Ta4Nb4Ru (I4/mmm) was studied in Eliashberg theory (on r²SCAN's linear response, with PBEsol's spin-orbit correction), where its coherence length without defects equals 55.9 nm, its product of λ and the phonons' mean square energy in r2SCAN, with any correction for spin-orbit coupling equals 249 meV² and its logarithmic mean energy of the phonons that couple in r2SCAN, with any correction for spin-orbit coupling equals 14.2 meV.